Calculated properties

At the r2SCAN+rVV10 level, the band of the O-H stretch of weakly hydrogen-bonded OH bonded to Si (one mode per cell) at the reacting site before the step La-O-H* + Hf(NMe2)4 → La-O-Hf(NMe2)3* + HNMe2 (earlier: LaCp3 binds at O-H and loses Cp as CpH, then H2O replaces the grafted group's Cp with OH, releasing CpH (twice)) on α-cristobalite SiO2(101) with 4.9 single silanols per nm² (1.6 nm² cell) (remark: such values missed their lab check in r2SCAN+rVV10; other bonds also changed, which the equation doesn't show; rough for a hydrogen-bonded group) shows an anharmonic wavenumber (Morse estimate) of 3579 cm-1.